Computed values

α-Al₂O₃, Hf dopant on an Al site, net charge -1 e by HSE06 => distance from Hf to O (the 3 nearest O) 2.01 Å, stretching force constant between Hf and O (the 3 nearest O) 13.3 eV/Å², distance from Hf to O (the 4th to 6th nearest O) 2.20 Å, stretching force constant between Hf and O (the 4th to 6th nearest O) 4.8 eV/Å²